Simulation summary

HSE06 on r2SCAN geometries run on a-InGaZnO4, In atom (bonded to 6 O; 3.76 Å from the defect) at interstitial H (charge +1; as a hydroxyl; nearest metals Ga at 2.4 Å, Zn at 2.4 Å, Zn at 2.5 Å, Zn at 2.8 Å and Ga at 2.9 Å) (remark: such values missed their lab check, which had only other elements; a learned potential made the glass) finished: ¹¹⁵In C_Q = 144 MHz